First-principles data

Crystal	System	Functional	Remark	⁵⁹Co Fermi contact coupling constant [MHz]	Axial hyperfine interaction constant b for Co-59 (A∥ = a + 2b) [MHz]
wurtzite AlN	Co_Al, charge +1, spin 5/2, about C3v symmetry, nucleus: Co with 4 N at 1.90 Å, part of the defect and with the most spin	PBEsol on HSE06 geometries	transition-metal guests' couplings missed their lab check; the orbital term is left out, and may be large	-88.0	0.61